{"formula": "bare NiSi(010), in the setting Pnma, whose b is the shortest axis", "case": "surface Ni atom (bonded to 3 Si, and to N of the adsorbate; 0.2 Å above the adsorbate-free surface's top heavy atom) beside reacted NF3 (split into N (on Ni and Si) and 3 × F (on Si)), coverage 0.89 per nm²", "xc": "r2SCAN+rVV10", "remark": "the thin slab distorts; the surface is metastable, as it has a lower form; other products may be lower", "minimum Ni–Si bond length [Å]": 2.27, "largest bond length d(Ni–Si) [Å]": 2.40, "d(Ni–N_ads) [Å]": 1.89}